Crystal & System & Method & Remark & Result \\
\hline
Ce-doped β-Ga$_{2}$O$_{3}$ (C2/m, 2.5% of Ga sites substituted, 9.5×10²⁰ cm⁻³) & ordered array of neutral impurities, 6 nearest-neighbor O, pure host's r2SCAN lattice, spin-orbit coupling neglected & r²SCAN & not checked against measurements; dopant states pin the Fermi level, so the carrier count is an estimate & band velocity relative to the undoped band's (corrected for the array's band folding, conduction band, at the level that 0.5 electrons per dopant would reach) 0.98; spectral weight kept by the unfolded band (conduction band, at the level that 0.5 electrons per dopant would reach) 90 %; share of the band on Ce (conduction band, at the level that 0.5 electrons per dopant would reach) 3.2 %; share of the band on the replaced atom before doping (conduction band, at the level that 0.5 electrons per dopant would reach) 1.3 % \\
germanium (space group Fd-3m) with a substitutional thallium concentration of 1.4×10²¹ atoms/cm³ (3.12 at.%) & non-SOC calculation, ordered array of neutral impurities, host at its undoped r2SCAN lattice constants, conduction band edge defined at L & LAK on r²SCAN geometries & not checked against measurements & doped-to-undoped band velocity ratio at the Fermi surface, corrected for supercell band folding 1; Bloch spectral weight of the unfolded band at the Fermi level E$_{F}$ 71 %; projection of the band onto Tl atoms at the Fermi surface 9.2 %; host band weight on the substitution site before doping (at the Fermi surface) 3.1 % \\
Be-doped GaN (P63mc, 2.78% of Ga sites substituted, 1.2×10²¹ cm⁻³) & periodic dopants in the neutral charge state, lattice vectors of the r2SCAN-relaxed undoped host, spin-orbit effects omitted & r²SCAN & not checked against measurements & doped-to-undoped band velocity ratio at the Fermi surface, corrected for supercell band folding 0.98; Bloch spectral weight of the unfolded band at the Fermi level E$_{F}$ 91 %; projection of the band onto Be atoms at the Fermi surface 0.6 %; host band weight on the substitution site before doping (at the Fermi surface) 0.6 % \\
β-phase Ga$_{2}$O$_{3}$ (C2/m) at a doping level of 1.6×10²¹ cm⁻³ (Y substituting for 4.17% of the Ga atoms) & periodic supercell, dopant charge state q = 0, site next to 6 O, undoped r2SCAN cell parameters, site point group m, SOC not included & HSE06 on r²SCAN geometries & not checked against measurements & ratio of doped to pristine conduction band velocity where E$_{F}$ would lie with one electron per dopant, corrected for the array's zone folding 1; retained spectral weight (unfolded conduction band, at the level for 1 electron/dopant) 94 %; Y character of the CB (at E$_{F}$ for 1 e⁻ per dopant) 0.8 %; wavefunction weight of the undoped conduction band on the replaced atom, at the nominal Fermi level for one electron per impurity atom 2.1 % \\
heavily Sb-doped Si$_{3}$Ge (P-4m2) with 2.08% substitution on the Si sublattice (7.5×10²⁰ cm⁻³) & ordered alloy, periodic array of neutral dopants, site beside 2 Si and 2 Ge, at the undoped r2SCAN lattice, site symmetry mm2, no spin-orbit coupling & HSE06 on r²SCAN geometries & not checked against measurements; another form is close in energy, and other methods may prefer it & doped-to-undoped band velocity ratio at the Fermi surface, corrected for supercell band folding 1.01; Bloch spectral weight of the unfolded band at the Fermi level E$_{F}$ 98 %; projection of the band onto Sb atoms at the Fermi surface 4.9 %; host band weight on the substitution site before doping (at the Fermi surface) 1.5 % \\
I-doped ZnO (P63mc, 6.25% of O sites substituted, 2.6×10²¹ cm⁻³) & periodic dopants in the neutral charge state, lattice vectors of the r2SCAN-relaxed undoped host, spin-orbit effects omitted & LAK on r²SCAN geometries & not checked against measurements; the mass is rough, as the band is strongly mixed & doped-to-undoped band velocity ratio at the Fermi surface, corrected for supercell band folding 0.96 \\
Si$_{3}$Ge:Ga (P-4m2, 4.17% of Si sites, [Ga] = 1.5×10²¹ cm⁻³) & ordered alloy, periodic array of neutral dopants, site beside 2 Si and 2 Ge, at the undoped r2SCAN lattice, site symmetry mm2, no spin-orbit coupling & r²SCAN & not checked against measurements; another form is close in energy, and other methods may prefer it & doped-to-undoped band velocity ratio at the Fermi surface, corrected for supercell band folding 1.01; Bloch spectral weight of the unfolded band at the Fermi level E$_{F}$ 80 %; projection of the band onto Ga atoms at the Fermi surface 8.9 %; host band weight on the substitution site before doping (at the Fermi surface) 2.8 % \\
P63mc 4H-SiC with 2.08% Ga occupancy of the C sublattice (1.0×10²¹ cm⁻³) & charge-neutral periodic doping, hexagonal site bonded to 4 silicon atoms, cell fixed to the undoped r2SCAN lattice, dopant site symmetry 3m, no spin-orbit interaction & LAK on r²SCAN geometries & not checked against measurements; another form is close in energy, and other methods may prefer it & band velocity relative to the undoped band's (corrected for the array's band folding, valence band, at the level that one hole per dopant would reach) 0.78; spectral weight retained by the unfolded valence band at the level one hole per dopant would reach 73 %; share of the band on Ga (valence band, at the level that one hole per dopant would reach) 1.1 %; share of the band on the replaced atom before doping (valence band, at the level that one hole per dopant would reach) 1.6 % \\
As-doped 2H-WSe$_{2}$ (P63/mmc) with 1% of Se sites substituted (3.2×10²⁰ cm⁻³) & layered bulk crystal, periodic neutral dopants, pristine r2SCAN+rVV10 cell, no SOC & r²SCAN on r²SCAN+rVV10 geometries & not checked against measurements & doped-to-undoped band velocity ratio at the Fermi surface, corrected for supercell band folding 0.95; Bloch spectral weight of the unfolded band at the Fermi level E$_{F}$ 82 %; projection of the band onto As atoms at the Fermi surface 3.3 %; host band weight on the substitution site before doping (at the Fermi surface) 0.3 % \\
Se-doped GaAs (F-43m, 6.25% of As sites substituted, 1.4×10²¹ cm⁻³) & periodic dopants in the neutral charge state, lattice vectors of the r2SCAN-relaxed undoped host, spin-orbit effects omitted & HSE06 on r²SCAN geometries & not checked against measurements & doped-to-undoped band velocity ratio at the Fermi surface, corrected for supercell band folding 0.98; Bloch spectral weight of the unfolded band at the Fermi level E$_{F}$ 90 %; projection of the band onto Se atoms at the Fermi surface 5.2 %; host band weight on the substitution site before doping (at the Fermi surface) 2.4 % \\
hexagonal SiC (4H, P6₃mc) containing 7.6×10²⁰ Ge atoms/cm³ in place of 1.56% of the Si atoms & charge-neutral periodic doping, hexagonal site bonded to 4 carbon atoms, cell fixed to the undoped r2SCAN lattice, dopant site symmetry 3m, no spin-orbit interaction & LAK on r²SCAN geometries & not checked against measurements; another form is close in energy, and other methods may prefer it & ratio of doped to pristine conduction band velocity where E$_{F}$ would lie with one electron per dopant, corrected for the array's zone folding 1; retained spectral weight (unfolded conduction band, at the level for 1 electron/dopant) 99 %; Ge character of the CB (at E$_{F}$ for 1 e⁻ per dopant) 1.2 %; wavefunction weight of the undoped conduction band on the replaced atom, at the nominal Fermi level for one electron per impurity atom 1.2 % \\
B-doped ZnO (P63mc, 2.78% of Zn sites substituted, 1.2×10²¹ cm⁻³) & periodic dopants in the neutral charge state, lattice vectors of the r2SCAN-relaxed undoped host, spin-orbit effects omitted & LAK on r²SCAN geometries & not checked against measurements & doped-to-undoped band velocity ratio at the Fermi surface, corrected for supercell band folding 0.98; Bloch spectral weight of the unfolded band at the Fermi level E$_{F}$ 94 %; projection of the band onto B atoms at the Fermi surface 0.6 %; host band weight on the substitution site before doping (at the Fermi surface) 1.2 % \\
SnO$_{2}$ (P42/mnm) at a substitutional Ti doping level of 5.7×10²⁰/cm³ (2.08% of Sn positions) & periodic dopants in the neutral charge state, lattice vectors of the r2SCAN-relaxed undoped host, spin-orbit effects omitted & r²SCAN & not checked against measurements & ratio of doped to pristine conduction band velocity where E$_{F}$ would lie with one electron per dopant, corrected for the array's zone folding 0.97; retained spectral weight (unfolded conduction band, at the level for 1 electron/dopant) 96 %; Ti character of the CB (at E$_{F}$ for 1 e⁻ per dopant) 0.9 %; wavefunction weight of the undoped conduction band on the replaced atom, at the nominal Fermi level for one electron per impurity atom 1.1 % \\
β-phase Ga$_{2}$O$_{3}$ (C2/m) at a doping level of 3.2×10²¹ cm⁻³ (Sc substituting for 8.33% of the Ga atoms) & ordered array of neutral impurities, 6 nearest-neighbor O, pure host's r2SCAN lattice, spin-orbit coupling neglected & LAK on r²SCAN geometries & not checked against measurements & ratio of doped to pristine conduction band velocity where E$_{F}$ would lie with one electron per dopant, corrected for the array's zone folding 0.95; retained spectral weight (unfolded conduction band, at the level for 1 electron/dopant) 90 %; Sc character of the CB (at E$_{F}$ for 1 e⁻ per dopant) 4.7 %; wavefunction weight of the undoped conduction band on the replaced atom, at the nominal Fermi level for one electron per impurity atom 4.0 % \\
Si-site-doped SiGe (F-43m) with 8.7×10²⁰ In atoms per cm³ (3.7% of that sublattice) & non-SOC calculation, ordered alloy host at its undoped r2SCAN lattice constants, periodic neutral impurity array & r²SCAN & not checked against measurements & doped-to-undoped band velocity ratio at the Fermi surface, corrected for supercell band folding 0.97; Bloch spectral weight of the unfolded band at the Fermi level E$_{F}$ 74 %; projection of the band onto In atoms at the Fermi surface 9.4 %; host band weight on the substitution site before doping (at the Fermi surface) 1.5 % \\
Si-doped InP (F-43m, 6.25% of P sites substituted, 1.2×10²¹ cm⁻³) & periodic impurity array (q = 0), undoped r2SCAN+rVV10 latt. params., w/o SOC & LAK on r²SCAN geometries & not checked against measurements; the mass is rough, as the band is strongly mixed & doped-to-undoped band velocity ratio at the Fermi surface, corrected for supercell band folding 1.03 \\
Hf-doped InGaZnO$_{4}$ (R3m, 25% of Zn sites substituted, 3.1×10²¹ cm⁻³) & ordered uncharged dopants in a crystal with separate gallium and zinc layers, r2SCAN-optimized lattice of the undoped material, spin-orbit effects ignored & HSE06 on r²SCAN geometries & not checked against measurements & doped-to-undoped band velocity ratio at the Fermi surface, corrected for supercell band folding 1.05; Bloch spectral weight of the unfolded band at the Fermi level E$_{F}$ 93 %; projection of the band onto Hf atoms at the Fermi surface 2.5 %; host band weight on the substitution site before doping (at the Fermi surface) 2.0 % \\
Ia-3 In$_{2}$O$_{3}$ containing 1.9×10²¹ Lu atoms/cm³ in place of 6.25% of the In atoms & ordered array of neutral impurities, 6 nearest-neighbor O, pure host's r2SCAN lattice, local symmetry 2, spin-orbit coupling neglected & HSE06 on r²SCAN geometries & not checked against measurements; another form is close in energy, and other methods may prefer it & ratio of doped to pristine conduction band velocity where E$_{F}$ would lie with one electron per dopant, corrected for the array's zone folding 0.99; retained spectral weight (unfolded conduction band, at the level for 1 electron/dopant) 97 %; Lu character of the CB (at E$_{F}$ for 1 e⁻ per dopant) 1.4 %; wavefunction weight of the undoped conduction band on the replaced atom, at the nominal Fermi level for one electron per impurity atom 3.2 % \\
O-doped GaN (P63mc, 6.25% of N sites substituted, 2.7×10²¹ cm⁻³) & periodic dopants in the neutral charge state, lattice vectors of the r2SCAN-relaxed undoped host, spin-orbit effects omitted & HSE06 on r²SCAN geometries & not checked against measurements & doped-to-undoped band velocity ratio at the Fermi surface, corrected for supercell band folding 1.1; Bloch spectral weight of the unfolded band at the Fermi level E$_{F}$ 78 %; projection of the band onto O atoms at the Fermi surface 9.7 %; host band weight on the substitution site before doping (at the Fermi surface) 4.1 % \\
Hf-doped ZnO (P63mc, 2.78% of Zn sites substituted, 1.2×10²¹ cm⁻³) & periodic dopants in the neutral charge state, lattice vectors of the r2SCAN-relaxed undoped host, spin-orbit effects omitted & r²SCAN & not checked against measurements & doped-to-undoped band velocity ratio at the Fermi surface, corrected for supercell band folding 0.99; Bloch spectral weight of the unfolded band at the Fermi level E$_{F}$ 98 %; projection of the band onto Hf atoms at the Fermi surface 1.2 %; host band weight on the substitution site before doping (at the Fermi surface) 1.2 % \\
GaN (space group P6_3mc) doped with 6.1×10²⁰ cm⁻³ of Se replacing 1.39% of the N atoms & periodic dopants in the neutral charge state, lattice vectors of the r2SCAN-relaxed undoped host, spin-orbit effects omitted & TASK on r²SCAN geometries & not checked against measurements & doped-to-undoped band velocity ratio at the Fermi surface, corrected for supercell band folding 0.99; Bloch spectral weight of the unfolded band at the Fermi level E$_{F}$ 97 %; projection of the band onto Se atoms at the Fermi surface 0.4 %; host band weight on the substitution site before doping (at the Fermi surface) 0.9 % \\
As-site-doped GaAs (F-43m) with 6.9×10²⁰ Bi atoms per cm³ (3.12% of that sublattice) & periodic dopants in the neutral charge state, lattice vectors of the r2SCAN-relaxed undoped host, spin-orbit effects omitted & TASK on r²SCAN geometries & not checked against measurements & ratio of doped to pristine conduction band velocity where E$_{F}$ would lie with one electron per dopant, corrected for the array's zone folding 1.01; retained spectral weight (unfolded conduction band, at the level for 1 electron/dopant) 97 %; Bi character of the CB (at E$_{F}$ for 1 e⁻ per dopant) 0.8 %; wavefunction weight of the undoped conduction band on the replaced atom, at the nominal Fermi level for one electron per impurity atom 1.2 % \\
Mg-doped ZnO (P63mc, 2.78% of Zn sites substituted, 1.2×10²¹ cm⁻³) & periodic dopants in the neutral charge state, lattice vectors of the r2SCAN-relaxed undoped host, spin-orbit effects omitted & r²SCAN & not checked against measurements & ratio of doped to pristine conduction band velocity where E$_{F}$ would lie with one electron per dopant, corrected for the array's zone folding 1; retained spectral weight (unfolded conduction band, at the level for 1 electron/dopant) 99 %; Mg character of the CB (at E$_{F}$ for 1 e⁻ per dopant) 0.3 %; wavefunction weight of the undoped conduction band on the replaced atom, at the nominal Fermi level for one electron per impurity atom 1.2 % \\
2H-WSe$_{2}$:Nb (P63/mmc, 12.5% W-site substitution, [Nb] = 2.0×10²¹ cm⁻³) & layered bulk crystal, periodic neutral dopants, pristine r2SCAN+rVV10 cell, no SOC & LAK on r²SCAN+rVV10 geometries & not checked against measurements & doped-to-undoped band velocity ratio at the Fermi surface, corrected for supercell band folding 0.95; Bloch spectral weight of the unfolded band at the Fermi level E$_{F}$ 91 %; projection of the band onto Nb atoms at the Fermi surface 13 %; host band weight on the substitution site before doping (at the Fermi surface) 9.4 % \\
3C-SiC (space group F-43m) doped with 1.8×10²¹ cm⁻³ P occupying 3.7% of the C sites & periodic dopants in the neutral charge state, lattice vectors of the r2SCAN-relaxed undoped host, spin-orbit effects omitted & LAK on r²SCAN geometries & not checked against measurements & doped-to-undoped band velocity ratio at the Fermi surface, corrected for supercell band folding 1; Bloch spectral weight of the unfolded band at the Fermi level E$_{F}$ 94 %; projection of the band onto P atoms at the Fermi surface 3.8 %; host band weight on the substitution site before doping (at the Fermi surface) 1.1 % \\
Ge (Fd-3m) with P on 1.85% of the Ge sites (8.1×10²⁰ cm⁻³) & periodic array of neutral dopants, at the undoped r2SCAN lattice, no spin-orbit coupling, conduction band edge taken at L & HSE06 on r²SCAN geometries & not checked against measurements & doped-to-undoped band velocity ratio at the Fermi surface, corrected for supercell band folding 0.97; Bloch spectral weight of the unfolded band at the Fermi level E$_{F}$ 89 %; projection of the band onto P atoms at the Fermi surface 6.9 %; host band weight on the substitution site before doping (at the Fermi surface) 1.9 % \\
P42/mnm SnO$_{2}$ with [As_Sn] = 1.1×10²¹ cm⁻³ (4.17% of Sn sites) & periodic dopants in the neutral charge state, lattice vectors of the r2SCAN-relaxed undoped host, spin-orbit effects omitted & TASK on r²SCAN geometries & not checked against measurements; the mass is rough, as the band is strongly mixed & doped-to-undoped band velocity ratio at the Fermi surface, corrected for supercell band folding 0.92 \\
Si$_{3}$Ge (P-4m2) doped with 2.5×10²⁰ cm⁻³ phosphorus (2.08% of the Ge sites) & non-SOC calculation, ordered alloy host at its undoped r2SCAN lattice constants, periodic neutral impurity array & r²SCAN & not checked against measurements & doped-to-undoped band velocity ratio at the Fermi surface, corrected for supercell band folding 0.99; Bloch spectral weight of the unfolded band at the Fermi level E$_{F}$ 97 %; projection of the band onto P atoms at the Fermi surface 2.4 %; host band weight on the substitution site before doping (at the Fermi surface) 0.9 % \\
C-doped InAs (F-43m, 6.25% of As sites substituted, 1.1×10²¹ cm⁻³) & periodic impurity array (q = 0), undoped r2SCAN+rVV10 latt. params., w/o SOC & LAK on r²SCAN geometries & not checked against measurements & doped-to-undoped band velocity ratio at the Fermi surface, corrected for supercell band folding 0.95; Bloch spectral weight of the unfolded band at the Fermi level E$_{F}$ 96 %; projection of the band onto C atoms at the Fermi surface 3.6 %; host band weight on the substitution site before doping (at the Fermi surface) 4.5 % \\
InGaZnO4 (R3m) with Ge on 11.1% of the In sites (1.4×10²¹ cm⁻³) & crystal with Ga and Zn in separate layers, periodic array of neutral dopants, at the undoped r2SCAN lattice, no spin-orbit coupling & HSE06 on r²SCAN geometries & not checked against measurements & doped-to-undoped band velocity ratio at the Fermi surface, corrected for supercell band folding 1.02; Bloch spectral weight of the unfolded band at the Fermi level E$_{F}$ 95 %; projection of the band onto Ge atoms at the Fermi surface 4.2 %; host band weight on the substitution site before doping (at the Fermi surface) 2.9 % \\
Br-doped 2H-WS$_{2}$ (P63/mmc) with 1% of S sites substituted (3.7×10²⁰ cm⁻³) & layered bulk crystal, periodic neutral dopants, pristine r2SCAN+rVV10 cell, no SOC & r²SCAN on r²SCAN+rVV10 geometries & not checked against measurements; its carriers are neither clearly free nor bound & ratio of doped to pristine conduction band velocity where E$_{F}$ would lie with one electron per dopant, corrected for the array's zone folding 0.79; retained spectral weight (unfolded conduction band, at the level for 1 electron/dopant) 61 %; Br character of the CB (at E$_{F}$ for 1 e⁻ per dopant) 4.8 %; wavefunction weight of the undoped conduction band on the replaced atom, at the nominal Fermi level for one electron per impurity atom 0.3 % \\
β-phase Ga$_{2}$O$_{3}$ (C2/m) at a doping level of 3.2×10²¹ cm⁻³ (F substituting for 5.56% of the O atoms) & neutral impurity under periodic boundary conditions, site surrounded by 3 Ga (1 being tetrahedral), site-symmetry group m (C$_{s}$), cell held at the undoped r2SCAN lattice, without spin-orbit coupling & r²SCAN & not checked against measurements; another form is close in energy, and other methods may prefer it & doped-to-undoped band velocity ratio at the Fermi surface, corrected for supercell band folding 0.99; Bloch spectral weight of the unfolded band at the Fermi level E$_{F}$ 94 %; projection of the band onto F atoms at the Fermi surface 3.2 %; host band weight on the substitution site before doping (at the Fermi surface) 3.3 % \\